First-principles data

With a collision-limit estimate on ωB97M-V//PBE0-D3(BJ), we obtain for the gas-phase reaction AlMeCl2(NHMe2) → AlMeCl2 + HNMe2 (remark: not checked against measurements) a log10 of an upper bound on the high-pressure rate constant in s⁻¹ (200 °C) of 2.0, a log10 of an upper bound on the high-pressure rate constant in s⁻¹ (300 °C) of 5.0 and a log10 of an upper bound on the high-pressure rate constant in s⁻¹ (400 °C) of 7.0.
Calculations on the gas-phase reaction MgCp(SiMe3) → MgCp + SiMe3 with a collision-limit estimate on r2SCAN-D4//PBE0-D3(BJ) (remark: not checked against measurements) yield a log10 of an upper bound on the high-pressure rate constant in s⁻¹ (300 °C) of -1.9 and a log10 of an upper bound on the high-pressure rate constant in s⁻¹ (400 °C) of 1.1.
With a collision-limit estimate on ωB97M-V//PBE0-D3(BJ), we obtain for the gas-phase reaction B(SiH3)3 → B(SiH3)2 + SiH3 (remark: not checked against measurements) a log10 of an upper bound on the high-pressure rate constant in s⁻¹ (200 °C) of -19.2, a log10 of an upper bound on the high-pressure rate constant in s⁻¹ (300 °C) of -12.6 and a log10 of an upper bound on the high-pressure rate constant in s⁻¹ (400 °C) of -7.9.
Calculations on the gas-phase reaction Hf(OMe)3(OtBu) → Hf(OMe)3 + OtBu with a collision-limit estimate on ωB97M(2)//PBE0-D3(BJ) (remark: not checked against measurements) yield a log10 of an upper bound on the high-pressure rate constant in s⁻¹ (200 °C) of -34.9, a log10 of an upper bound on the high-pressure rate constant in s⁻¹ (300 °C) of -25.2 and a log10 of an upper bound on the high-pressure rate constant in s⁻¹ (400 °C) of -18.4.
Calculations on the gas-phase reaction [Sr(OMe)2]2 → 2 Sr(OMe)2 with a collision-limit estimate on PBE0-D3(BJ) (remark: not checked against measurements) yield a log10 of an upper bound on the high-pressure rate constant in s⁻¹ (300 °C) of -1.3 and a log10 of an upper bound on the high-pressure rate constant in s⁻¹ (400 °C) of 1.8.
Calculations on the gas-phase reaction Ga(C5Me5) → Ga + C5Me5 with a collision-limit estimate on ωB97M-V//PBE0-D3(BJ) (remark: not checked against measurements) yield a log10 of an upper bound on the high-pressure rate constant in s⁻¹ (200 °C) of -18.4, a log10 of an upper bound on the high-pressure rate constant in s⁻¹ (300 °C) of -12.3 and a log10 of an upper bound on the high-pressure rate constant in s⁻¹ (400 °C) of -7.9.
Calculations on the gas-phase reaction Co(triaz)3 → Co(triaz)2 + triaz (triaz: 1,3-diisopropyltriazenido) with a collision-limit estimate on ωB97M(2)//PBE0-D3(BJ) (remark: not checked against measurements; the functionals disagree widely; far from the other functionals; a ground state's spin is unsure) yield a log10 of an upper bound on the high-pressure rate constant in s⁻¹ (200 °C) of -7.2, a log10 of an upper bound on the high-pressure rate constant in s⁻¹ (300 °C) of -1.6 and a log10 of an upper bound on the high-pressure rate constant in s⁻¹ (400 °C) of 2.4.
Calculations on the gas-phase reaction AlMeCl2(thf) → AlMeCl2 + THF (thf: tetrahydrofuran) with a collision-limit estimate on r2SCAN-D4//PBE0-D3(BJ) (remark: not checked against measurements) yield a log10 of an upper bound on the high-pressure rate constant in s⁻¹ (200 °C) of 4.7, a log10 of an upper bound on the high-pressure rate constant in s⁻¹ (300 °C) of 7.2 and a log10 of an upper bound on the high-pressure rate constant in s⁻¹ (400 °C) of 9.0.